Calculated properties

Q: What does HSE12 give for CuIr8 in I4/mmm, #139?
A: The cell volume per atom is 13.8 Å^3/atom.